First-principles data

Task: estimate the DFT (r2SCAN) result for cubic ytterbium(II) fluoride (Fm-3m, No. 225).
Answer: magnetic moment per atom 0.00 μB/atom

Q: What does hybrid DFT (HSE06) give for orthorhombic TaZn2N3 (Cmc2_1, No. 36)?
A: The magnetic moment per atom is 0.00 μB/atom.

Q: What does DFT (r2SCAN) give for orthorhombic Ti3O3N2 (Cmcm, No. 63)?
A: The magnetic moment per atom is 0.00 μB/atom.

Q: What does DFT (r2SCAN) give for orthorhombic GaGe2 (Pmma, No. 51)?
A: The magnetic moment per atom is 0.00 μB/atom.

Task: estimate the hybrid DFT (HSE06) result for cubic ZnPb3O4 (P2_13, No. 198).
Answer: magnetic moment per atom 0.00 μB/atom

Q: What does r2SCAN+rVV10 give for RhIrIn2 (Fm-3m)?
A: The magnetic moment per atom is 0.00 μB/atom.

Task: estimate the DFT (r2SCAN) result for orthorhombic IrRhO4 (Cmmm, No. 65).
Answer: magnetic moment per atom 0.00 μB/atom

Task: estimate the DFT (r2SCAN) result for Na3OI (Pnma).
Answer: magnetic moment per atom 0.00 μB/atom

Q: What does DFT (r2SCAN) give for monoclinic UAgS3 (C2/m, No. 12)?
A: The magnetic moment per atom is 0.00 μB/atom.

Task: estimate the DFT (r2SCAN) result for orthorhombic Re2WB (Cmcm, No. 63).
Answer: magnetic moment per atom 0.00 μB/atom

Task: estimate the r2SCAN+rVV10 result for trigonal PtSeS (P3m1, No. 156).
Answer: magnetic moment per atom 0.00 μB/atom

Q: What does r2SCAN+U give for orthorhombic FeGeO3F (Amm2, No. 38)?
A: The magnetic moment per atom is 0.00 μB/atom.

Q: What does r2SCAN+rVV10 give for orthorhombic FeYCsS3 (Cmcm, No. 63)?
A: The magnetic moment per atom is 0.00 μB/atom.

Q: What does optB86b-vdW give for trigonal LiB2C2 (P-3m1, No. 164)?
A: The magnetic moment per atom is 0.00 μB/atom.

Task: estimate the DFT (r2SCAN) result for tetragonal ordered Zr0.5Ti0.5O2 (I4_1/a, No. 88).
Answer: magnetic moment per atom 0.00 μB/atom

Task: estimate the r2SCANh result for monoclinic yttrium titanium tantalate (P2/m, No. 10).
Answer: magnetic moment per atom 0.00 μB/atom